Calculated properties

When a (010) slab of GaInTe₃ in Cc is calculated with r²SCAN+rVV10, the E_surf is 0.40 J m⁻². When a (0001) slab of Ti₃Al₂O₂N₄ in R-3m is calculated with DFT (r2SCAN), the E_surf is 0.10 J m⁻². When a (11-21) slab of Ga₂Fe₆B in P-62m is calculated with DFT (r2SCAN), the E_surf is 2.05 J m⁻². When a (001) slab of Lu₂Ba₃O₆ in I4/mmm is calculated with DFT (r2SCAN), the E_vac − E_VBM is 4.18 eV.